{"compound": "Hf2CuGe", "space_group": "P21/m", "method": "PET-OMat-S (machine-learned potential)", "G_H [GPa]": 65.85, "Young's modulus (Voigt–Reuss–Hill average) [GPa]": 169.2, "Poisson's ratio (Voigt–Reuss–Hill average)": 0.285, "longitudinal sound velocity v_l (polycrystalline) [km/s]": 4.371, "isotropic aggregate V_S [km/s]": 2.398, "Debye temperature Θ_D from the average sound velocity [K]": 304.4}
{"compound": "Y4CSeS", "space_group": "Imma", "method": "r²SCAN", "heat of formation [eV per atom]": -1.45}
{"compound": "CaYRh2", "space_group": "P4/mmm, No. 123", "method": "r2SCAN+rVV10", "density of states within about 0.4 eV of the Fermi energy [states/eV per atom]": 0.407}
{"compound": "Fe2Ir(001) slab", "space_group": "Cmcm, No. 63", "system": "film thickness 10.1 Å", "method": "PBEsol", "remark": "not the ground state; doubtful", "net spin moment [μB/atom]": 0.49}
{"compound": "ordered Ga0.5Al0.5Sb(100) slab", "space_group": "Pca21, No. 29", "system": "film thickness 15.0 Å", "method": "optB88-vdW", "remark": "doubtful: it includes the strain energy of another functional's geometry", "surface energy [J/m2]": 0.60}
{"compound": "Y2PdCuAl4(010) slab", "space_group": "Amm2, No. 38", "system": "film thickness 10.6 Å", "method": "r²SCAN", "WF [eV]": 4.04}
{"compound": "Mg3Pd4Al2", "space_group": "P-3m1, No. 164", "method": "PBEsol", "heat of formation [eV per atom]": -0.72}
{"compound": "Y2Ni4CuP3", "space_group": "P-4m2, No. 115", "method": "r²SCAN", "unit-cell edge length a [Å]": 3.908, "lattice parameter c [Å]": 9.232}
{"compound": "ZnAl4As4Se", "space_group": "R3m, No. 160", "method": "PBEsol", "hole eff. mass (directional harmonic avg.) [m₀]": 0.283, "G_H [GPa]": 37.25, "Young's modulus (Voigt–Reuss–Hill average) [GPa]": 94.97, "c11 [GPa]": 127.5, "c12 [GPa]": 45.50}
{"compound": "LaScSe2(11-20) slab", "space_group": "R-3m, No. 166", "system": "film thickness 11.9 Å", "method": "LDA", "density of states within about 0.2 eV of the Fermi energy [states/eV per atom]": 0.546}
{"compound": "Cs2Cd2SnTe4", "space_group": "C2/m", "method": "PBEsol", "remark": "doubtful", "conduction-band effective mass [m₀]": 0.32}
{"compound": "CsSnSb(110) slab", "space_group": "C2/m, No. 12", "system": "film thickness 8.4 Å", "method": "PBEsol", "electron affinity [eV]": 3.25}
{"compound": "ZrPdIn2", "space_group": "P4/mmm, No. 123", "system": "neutral antisite Zr on the Pd sublattice, 32-atom supercell", "method": "r2SCAN+SOC", "density of states within about 0.4 eV of the Fermi energy [states/eV per atom]": 0.458}
{"compound": "Mg2HgZn2Te5", "space_group": "Imm2", "system": "neutral Te vacancy (next to 2 Hg and 2 Zn), 30-atom cell, from the pure elements", "method": "HSE06", "formation energy E_f [eV]": 1.87}
{"compound": "CuAgGa4As2Te4", "space_group": "C222", "method": "rVV10", "volume [Å³/atom]": 28.4}
{"compound": "HfTi2Bi", "space_group": "P21/m, No. 11", "method": "PBEsol", "volume [Å³/atom]": 20.0}
{"compound": "Nb (niobium)", "space_group": "P63/mmc, No. 194", "system": "(10-10) face, film thickness 14.1 Å", "method": "PBEsol", "density of states within about 0.2 eV of the Fermi energy [states/eV per atom]": 1.076}
{"compound": "La2Rh4AgAs3", "space_group": "P-4m2, No. 115", "system": "neutral antisite Ag on the La sublattice, 30-atom supercell, referenced to the pure elements", "method": "r²SCAN", "formation energy E_f [eV]": 3.26}
{"compound": "Ta2Rh3Ni3", "space_group": "Pmmm", "system": "neutral Ni-on-Rh antisite (site 1 of 3), 32-atom cell", "method": "PBEsol", "density of states within about 0.4 eV of the Fermi energy [states/eV per atom]": 0.498}
{"compound": "La2Pt6PdB", "space_group": "R-3m, No. 166", "system": "Y substituting for La, substituted fraction x = 1/8", "method": "r2SCAN+SOC", "density of states within about 0.4 eV of the Fermi energy [states/eV per atom]": 0.516}
{"compound": "Sr2AuAl", "space_group": "R3m, No. 160", "system": "neutral vacancy on the Sr sublattice (site 2 of 2), 52-atom supercell, referenced to the pure elements", "method": "SevenNet-l3i5 (machine-learned potential)", "formation energy E_f [eV]": 1.34}
{"compound": "CsCl-type YbPd", "system": "neutral vacancy on the Pd sublattice, supercell of 32 atoms, under palladium-rich conditions", "method": "r²SCAN", "formation energy E_f [eV]": 1.55}
{"compound": "Fr2PdH6(110) slab", "space_group": "Fm-3m, No. 225", "system": "film thickness 6.4 Å", "method": "r²SCAN", "calculated E_g (direct) [eV]": 4.063}
{"compound": "NiAs-type aluminum phosphide(11-20) slab", "system": "film thickness 5.4 Å", "measured": "bulk AlP (F-43m): band gap = 2.45 eV (300 K, indirect)", "method": "r²SCAN", "calculated bandgap [eV]": 0.00}